Computed values

| crystal | symmetry | system | functional | remark | substitution energy E_sub [eV] |
|---|---|---|---|---|---|
| rhombohedral RbTlBr3 | #148 | substitutional zinc impurity at the thallium site (site 1 of 2), sublattice concentration 1/6 | HSE | doubtful: it includes the strain energy of another functional's geometry | 0.2 |
| Sr-åkermanite (Sr2MgSi2O7) | #113 | substitutional lanthanum impurity at the strontium site, sublattice concentration 1/8 | PET-OMat-S (machine-learned potential) | - | -0.3 |